B8Hf2NbTa (Pmmm) | SevenNet-0 (machine-learned potential) | compression modulus 260 GPa
AsIn8PSb6 (Imm2) | WC | atomic volume 33.1 Å3/atom